DFT results

Formula  Space group  Case  Method  Remark  Result
the reaction SiH2I2* → SiH2I* + I* on Si-terminated NiSi2(111) precovered with 15.6 Si per nm²  -  1.15 nm² cell  harmonic transition-state theory on rev-vdW-DF2  this method missed its lab check on clean surfaces' barriers  log10 of the forward rate constant in s⁻¹ (200 °C) 8.7; log10 of the forward rate constant in s⁻¹ (300 °C) 9.4; log10 of the forward rate constant in s⁻¹ (400 °C) 9.8; log10 of the reaction probability per collision from the gas (300 °C) -3.4
zinc-blende GaP  F-43m  N on P's site next to Si on Ga's site, charge 0, C3v symmetry, local vibrational mode: the 2nd highest of 2, shared by the defect's N and Si, 2-fold degenerate  r²SCAN  -  isotope shift of the harmonic wavenumber (³⁰Si in place of ²⁸Si at the defect's Si) -6.2 cm-1; isotope shift of the harmonic wavenumber (¹⁵N in place of ¹⁴N at the defect's N) -3.1 cm-1
c-boron nitride  -  Mn_B, total spin moment of 1 μB in the +1 charge state and 2 μB in the 0 charge state, with a metastable structure in the 0 charge state  HISS + one-dimensional multiphonon theory with HSE06 coupling  a lower electronic state was found; other routes probably dominate; such values missed their lab check badly, and real capture can be far faster  direct multiphonon capture cross-section at 300 K (hole capture at charge 0) 1.3e-21 cm²
alpha-cristobalite SiO2 (101) surface carrying 4.9 × 10¹⁴ single silanols/cm²  -  band of the umbrella of CH3 bonded to O (2 modes per cell) at the reacting site after the step O-Hf(OMe)3* + H2S → O-Hf(OMe)2(SH)* + MeOH (earlier: Hf(OMe)4 monomer binds at O-H and loses OMe as MeOH), cell area 1.6 nm²  r2SCAN+rVV10  not checked against measurements; the product may have lower forms  infrared intensity (per cell, field normal to the surface) 0.1 km/mol
ZrC (zirconium monocarbide)  Fm-3m  vacancy-mediated Co diffusion, on the C sublattice, in a pair with one C vacancy  PBEsol on r2SCAN geometries  not checked against measurements  solute-vacancy binding energy (positive if they attract) 0.44 eV
Si0.5Ge0.5(100)-p(2×2) (clean, asymmetric-dimer model)  -  surface Ge atom (bonded to 3 Si, and to Hf of the adsorbate; 0.2 Å below the adsorbate-free surface's top heavy atom) beside reacted HfCp(NMe2)3 (split into C9H17HfN2 (on Ge) and C2H6N (on Si)), 0.82 nm⁻² coverage  HSE06 ΔSCF on r2SCAN+rVV10 geometries  its lab check passed, but had no case like this; one random arrangement of the alloy; a 3p hole stands in for the 3d one; other products may be lower  core-level Ge 3d5/2 binding energy (from the vacuum level of the adsorbate-free surface, calibrated to one measured line) 33.60 eV; core-level Ge 3d5/2 binding-energy shift (relative to the substrate's own line) -0.34 eV
amorphous In-Zn-O with In:Zn = 1:5  -  Zn atom (bonded to 3 O; 3.05 Å from the defect) at an O vacancy (charge 0; the missing O was bonded to 1 In and 3 Zn; nearest metals Zn at 1.7 Å, Zn at 1.9 Å, Zn at 2.0 Å, In at 2.6 Å and Zn at 3.1 Å)  r²SCAN  not checked against measurements; a learned potential made the glass; it may ionize in a larger cell; with the core hole its sign may differ  initial-state Zn 1s binding-energy shift (relative to its element's mean in the defect-free film) 0.79 eV; initial-state Zn 1s binding-energy shift (relative to the same atom without the defect) -0.06 eV
Cu (copper)  Fm-3m  adsorbed atomic Br on the (100) surface, stepped (9 -1 1) surface without reconstruction, 11.4 Å terraces, step edges parallel to [011], one Br for every 7.6 Å of step, at the terrace center and 4-fold coordinated by terrace Cu  PBEsol  -  height above the unrelaxed terrace 1.77 Å; shortest Br-Cu distance 2.53 Å
the gas-phase dissociative electron attachment e⁻ + Co(OAc)3 → Co(OAc)2⁻ (rearranged) + OAc  -  -  PBE0-D3(BJ)//ωB97X-D3(BJ)  not checked against measurements  thermochemical threshold energy at 0 K 0.90 eV
a 5-atom Mo cluster on bare monoclinic WO3(001)  -  unreacted with the surface  r2SCAN+rVV10  this method missed its lab check; the flat form isn't level  energy of the heaped or upright form less the flat-lying form -1.24 eV
perovskite BaTiO3 with 4 Pb for Ba in 8 formula units  -  one quasi-random cell, stress-free, space group P42mc, pseudocubic axes a ≤ b ≤ c  r2SCAN+rVV10  not checked against measurements; the cell is polar, so this may be a frozen ferroelectric's response; includes local shifts around the defects  ionic polarization from formal charges 39.9 μC/cm²
4H-SiC  P63mc  Be on C's site, 4H polytype, charge +2, on the C site with 4 Si at 1.89 Å, atom: Si with 3 C at 1.86 to 2.10 Å and 1 Be at 2.44 Å, 1.8 Å from the defect  r²SCAN  -  Bader charge of Si (ground state) 1.90 e; change in the Bader charge of Si (from the perfect crystal) -0.83 e